First-principles data

Crystal & Space group & System & Functional & Remark & Result \\
\hline
As2 Ga1 In2 Sb1 & C2/m, monoclinic & - & DFT-PBEsol & - & average volume per atom 22.8 Å^3/atom \\
B1 Cr1 O4 & I$\bar{4}$, tetragonal & - & r2SCAN+rVV10 & doubtful: it includes the strain energy of another functional's geometry & heat of formation -2.03 eV atom⁻¹ \\
Al2 Co8 Mo1 Nb1 & P3m1, trigonal & neutral v$_{Al}$ (next to 3 Al, 12 Co and 1 Nb), calculated in a cell of 36 atoms & DFT-r2SCAN & doubtful & total spin magnetic moment of the cell 40.43 μ_B \\
CoSeBr & C2/m & sheet, 2 layers & DFT-HSE06 & - & calculated lowest direct bandgap 2.193 eV \\
Al1 Pd4 Zn1 Zr2 & P$\bar{3}$m1, trigonal & (10$\bar{1}$0)-oriented surface, 3.7 Å thick layer & DFT-PBEsol & - & E$_{surf}$ 2.25 J/m² \\
Ti2Nb & I4/mmm & - & HISS & - & N(E) within ~0.2 eV of E$_{F}$ 1.243 states/eV per atom; avg. Fermi velocity v$_{F}$ 3.585 10⁵ m/s \\
Ag1 Au2 Nb1 & R3m, rhombohedral & (11$\bar{2}$0)-oriented surface, 7.3 Å thick layer & DFT-PBEsol & - & E$_{surf}$ 1.53 J/m² \\
Te3 V2 & C2/m, monoclinic & atomically thin sheet, 2L & DFT (LDA) & - & N(E) within ~0.2 eV of E$_{F}$ 0.642 states/eV per atom \\